Calculated properties

At the r2SCAN on HSE06 geometries level, the point defect Sc(Hf) in HfO4Zr in Pc (polar orthorhombic phase, Hf and Zr in alternate (001) planes, charge 0, spin 1/2, about C1 symmetry, nucleus: Hf with 7 O at 2.03 to 2.25 Å, 2.25 Å from the atom with the most spin) (remark: a lower, rearranged state exists; the isotropic part lacks core polarization) shows an isotropic hyperfine coupling constant of ¹⁷⁷Hf of -14.9 MHz and a dipolar ¹⁷⁷Hf hyperfine coupling constant T (A∥ = a_iso + 2T) of -0.60 MHz.
At the HSE06 on r2SCAN geometries level, an O atom (bonded to 1 In and 3 Zn; 3.04 Å from the defect) at interstitial H (charge -1; as H on metal; nearest metals Zn at 1.5 Å, Zn at 1.8 Å, Zn at 2.1 Å, Zn at 2.7 Å and Zn at 3.1 Å) in amorphous In-Zn mixed oxide with a molar In-to-Zn ratio of 1:3 (remark: such values missed their lab check; a learned potential made the glass; usually not the lowest form at this charge) shows a ¹⁷O quadrupolar coupling constant C_Q of 3.08 MHz.
At the r2SCAN level, polar orthorhombic (Pca21) Hf0.75Zr0.25O2 with Y on 12.5% of the cation sites and compensating vacancies on 3.12% of the O sites (stress-free, one quasi-random Hf21Zr7Y4O62 cell) shows an a-axis length of 5.268 Å, a b lattice parameter of 5.079 Å and a c of 5.130 Å.
At the r2SCAN+rVV10 level, the band of the O-H stretch of hydrogen-bonded OH bonded to Si (11 modes per cell) at the reacting site before the step O-H* + HfCl4 → O-HfCl3* + HCl on OH-terminated 4H-SiC(0001) (one OH per surface Si atom) (supercell cross-section 1.0 nm²) (remark: not checked against measurements; an idealized termination) shows an IR intensity per cell with the field normal to the surface of 130 km/mol.
At the CCSD(T)//ωB97X-D3(BJ) level, the gas-phase protolysis MoO(OH)2Cl2 + H2O → MoO(OH)3Cl + HCl (remark: the same calculation in ωB97M-V missed its lab check on activation energies; the saddle lies below the separated products; its basis overbinds saddles with such heavy atoms, so the barrier is probably too low) shows a Δ‡H at 298 K (singlet PES, referenced to separated reactants) of 10.5 kJ/mol.
According to r2SCAN, Ti substituting for Sc at the coincidence interface of Al3Sc(111) with Ti(0001) (interface of 1:4 surface cells, lattices rotated 0° relative to each other, Ti strain components -1.6% and -1.6%, one Sc atom per 0.87 nm² replaced by the solute at 1.3 Å from the interface) (remark: not checked against measurements; an idealized interface, with no sites tried inside the Ti) has an E_seg vs. substitutional solute in bulk Al3Sc (E_seg < 0: segregation favored) of -0.34 eV.
According to RPBE on rescaled r2SCAN geometries, one helium atom introduced into the amorphous Ti42Si8N50 structure (averaged over cells, excluding ZPE) (remark: not checked against measurements; a cell of the glass isn't fully settled; a most stable site has a host atom moved to another place, and a lower one may have been missed; a learned potential made the glass) has a solution energy at the most stable site per atom, relative to He gas of 0.58 eV.
According to TASK, interstitial O near the interface of SiO2 on the polar faces of 4H-SiC (7.2 Å into the 4H-SiC from interface 1, the Si face, (0001), of 4H-SiC against SiO2, bonded to 1 C + 2 Si at charge +2, bonded to 4 Si at charge -2) (remark: one site in one model; the same calculation in HSE06 missed its lab check) has a U_eff (q = -1) of -3.15 eV.
According to ωB97M-V/SMD//B3LYP-D4 with 12 explicit outer waters and a learned potential's vibrations, the aqueous conversion of [Bi(C2O4)(OH)(H2O)3] (pentagonal pyramidal, singlet, ligand bound by 2 carboxyl O) to [Bi(C2O4)(OH)(H2O)4] (pentagonal bipyramidal, singlet, ligand bound by 2 carboxyl O) (balanced by liquid water; ligand, in any protonation state: oxalate) (remark: not checked against measurements; unsure by about 10 kJ/mol) has a ΔG⦵ at 25 °C of 7.0 kJ/mol.
According to HSE06, C on O's site next to Sc on Hf's site in HfO2 in Pca21 (charge 0, spin 1/2, on the O site with 3 Hf at a mean 2.10 Å, about C1 symmetry, nucleus: Hf with 6 O at 2.09 to 2.36 Å and 1 C at 2.21 Å, 2.21 Å from the atom with the most spin) (remark: this charge is never the stable one; the electron may be partly the host's own) has a Voronoi spin population of the atom of 0.044 electrons, a s-orbital spin population in the atom's PAW sphere of 0.001 electrons, an atomic p spin population ρ_p (PAW sphere) of 0.003 electrons and a d-orbital spin population in the atom's PAW sphere of 0.031 electrons.
According to B3LYP-D4/C-PCM, the third transition state in the aqueous cleavage of the Si-N bond of Si(NHSiH3)2(NH2)-NH2 (a cluster model of silicon nitride) by OH⁻ with N(CH3)4⁺ (3 further explicit waters, etchant at 1 mol/L, its parts already together, associative path; at this point: Si-N breaks) has a d(Si–N) for the bond to the leaving group of 2.542 Å and an imag. freq. (abs. value) of 101 cm^-1.
At the PBEsol level, H_1 on Au(111) (remark: the same calculation in r2SCAN+rVV10 missed its lab check on barriers) shows an E_a for hopping along the fast-diffusion direction of 0.052 eV.
At the r2SCAN level, one fluorine atom introduced into the amorphous W4N structure (one structural model, bottleneck (highest saddle) of the easiest percolating pathway, distances to W: 2.05, 2.07, 2.50 Å) (remark: a learned potential made the glass) shows an ω_im of F in the fixed host, lowest of three modes of 131 cm^-1, a frozen-host F vibrational frequency ν_2 (second of three in ascending order) of 264 cm^-1 and a highest of the three local vibrational mode (LVM) frequencies of F in the frozen host of 552 cm^-1.
According to harmonic transition-state theory on optB88-vdW//rev-vdW-DF2, the reaction cyclo[C(CH3)(NCH3)N(CH3)Si]* → SiN(C(CH3)(NCH3))(CH3)* on Ni(111) (remark: the same calculation in rev-vdW-DF2 missed its lab check on barriers; a bond is so stretched that an adsorbate may be little more than its pieces; the saddle has no imaginary mode on a rigid slab) has a log₁₀ of the forward rate constant k_f (s⁻¹) at 200 °C of 12.1, a log₁₀ of the forward rate constant k_f (s⁻¹) at 300 °C of 12.2 and a log₁₀ of the forward rate constant k_f (s⁻¹) at 400 °C of 12.2.
At the harmonic transition-state theory on optB88-vdW//rev-vdW-DF2 level, AlI3* → AlI2* + I* on Al/Rh-terminated RhAl(110) with 3.0 preadsorbed PF3 per nm² (cell cross-section 1.01 nm^2) (remark: the same calculation in rev-vdW-DF2 missed its lab check on clean surfaces' barriers; a bond is so stretched that an adsorbate may be little more than its pieces; an adsorbed state may be short-lived; it may split as it lands; the layer rearranges into a higher form than its reference, and a lower one may exist; no saddle, as the path falls straight to the products; may be too fast, as any rise to the separated fragments isn't counted) shows a log₁₀ of the forward rate constant k_f (s⁻¹) at 200 °C of 11.2, a log₁₀ of the forward rate constant k_f (s⁻¹) at 300 °C of 11.5 and a log₁₀ of the forward rate constant k_f (s⁻¹) at 400 °C of 11.6.
According to ωB97M-V//ωB97X-D3(BJ), the gas-phase formation of Ta(CH3S)Cl4 and HCl from TaCl5 and CH3SH by protonolysis (remark: this method missed its lab check on transition metals' reaction enthalpies) has an enthalpy change from reactants to products at 298 K of 21.0 kJ/mol, a reaction Gibbs energy Δ_rG at 100 °C and 1 bar of 26.3 kJ/mol, a reaction Gibbs energy Δ_rG at 200 °C and 1 bar of 27.7 kJ/mol, a reaction Gibbs energy Δ_rG at 300 °C and 1 bar of 29.1 kJ/mol and a reaction Gibbs energy Δ_rG at 400 °C and 1 bar of 30.3 kJ/mol.
According to RPBE on r2SCAN geometries, Zn migration by the vacancy mechanism in Ru2Al3 in I4/mmm (on Ru's site, paired with a vacancy of Ru) (remark: not checked against measurements; an upper bound; activation energies built on it missed their lab check) has a migration barrier within the (001) plane of 3.07 eV, an upper limit on the migration energy for diffusion in all three dimensions of 6.00 eV and an E_saddle,max (solute hops) − E_min (solute–vacancy pair) of 2.01 eV.
At the harmonic transition-state theory on rev-vdW-DF2 level, the reaction Pt(cyclo[C(CH2)CHCHCHCH])* → Pt* + cyclo[C(CH2)CHCHCHCH]* on Pt(111) (remark: this method missed its lab check on barriers; an adsorbate's ring lies on the surface, and has nearly left its metal) shows a log₁₀ of the forward rate constant k_f (s⁻¹) at 200 °C of 8.4, a log₁₀ of the forward rate constant k_f (s⁻¹) at 300 °C of 9.1 and a log₁₀ of the forward rate constant k_f (s⁻¹) at 400 °C of 9.6.
According to RPBE, Mg_3/C54-TiSi2(001) (bare) (non-reacted adsorption configuration) (remark: the same calculation in r2SCAN+rVV10 missed its lab check; rests on an intact structure that is metastable against reacting with the surface; the thin slab distorts; the surface is metastable, as it has a lower form) has a total energy difference, heaped or upright configuration minus flat-lying configuration of 1.15 eV.
According to RPBE//rev-vdW-DF2, the loss of one H atom from adsorbed H2O2 to the Rh(111) surface, leaving OOH* and H*, at an oxygen precoverage of 11.9 atoms per nm² (cell cross-section 1.01 nm^2) (remark: not checked against measurements; the layer rearranges into a higher form than its reference, and a lower one may exist; an adsorbed state may be short-lived) has a reaction energy relative to isolated adsorbed species, without coadsorbate interactions of 1.11 eV.
According to r2SCAN-D4/SMD//B3LYP-D4, the rupture of the Si–N linkage upon H2F3⁻ attack on Si(NHSiH3)2(NH2)–NH2 (a molecular model of silicon nitride) in aqueous media (explicit solvation by 3 further H2O, 1 mol dm⁻³ etchant, by an associative mechanism) (remark: this method missed its lab check; another path, with a much lower barrier, may be taken instead; a deeper minimum may come first, from which it would be higher; ωB97M-V's Si-N barriers are far below those from measured etch rates) has an overall free-energy barrier ΔG‡ (25 °C, largest climb from the reactants or any earlier minimum) of 24.6 kJ/mol and a lg(k/s⁻¹) per bond from Eyring theory at 25 °C and c(etchant) = 1 mol/L of 8.5.
At the LC-ωPBE-D3(BJ)/SMD//B3LYP-D4 with no outer waters level, the aqueous conversion of [Zr(C2H3O2)(OH)(H2O)5]²⁺ (dodecahedral, singlet, ligand bound by 2 carboxyl O) to [Zr(C2H3O2)(OH)(H2O)4]²⁺ (pentagonal bipyramidal, singlet, ligand bound by 2 carboxyl O) (balanced by liquid water; ligand, in any protonation state: acetate) (remark: not checked against measurements) shows a ΔG⦵ at 25 °C of -6.2 kJ/mol.
At the harmonic transition-state theory on r2SCAN+rVV10//rev-vdW-DF2 level, the reaction Hf(NH3)CpCl3* → Hf(NH3)CpCl2* + Cl* on Hf/N-terminated HfN(100) (remark: the same calculation in rev-vdW-DF2 missed its lab check on barriers; an adsorbate's ring lies on the surface, and has nearly left its metal) shows a log₁₀ of the forward rate constant k_f (s⁻¹) at 200 °C of 5.6, a log₁₀ of the forward rate constant k_f (s⁻¹) at 300 °C of 7.0 and a log₁₀ of the forward rate constant k_f (s⁻¹) at 400 °C of 7.8.
At the HISS level, hydrogen interstitial defect in a-In-Sn-O, In/Sn = 1/1 (remark: a learned potential made the glass; not checked against measurements; some of its traps are shallow in r2SCAN, and may ionise in a larger cell) shows a SD over sites of E(OH beside 2 trapped e⁻) − E(hydride) at q = -1 of 0.70 eV.